Simulation summary

r²SCAN+rVV10 run on tetragonal Cd2Rh (P4/mmm) finished: D(E) averaged from about 0.4 eV below to about 0.4 eV above E_F = 0.333 states/eV per atom
AM05 run on monoclinic AuBaP3Si2 (P2_1/m) finished: formation energy = -0.50 eV per atom
PET-OMat-S (machine-learned potential) run on KN3 (R-3m) finished: polycrystalline shear modulus in the Voigt-Reuss-Hill approximation = 4.89 GPa, Young's modulus E in the Hill approximation = 13.35 GPa, Voigt-Reuss-Hill Poisson ratio ν_VRH = 0.364, longitudinal acoustic velocity (polycrystalline average) = 3.807 km/s, S-wave velocity of the polycrystalline material = 1.759 km/s, Θ_D (elastic) = 212.9 K
DFT-r2SCAN run on trigonal F6HfRbTl (P312) finished: average volume per atom = 21.4 Å³/atom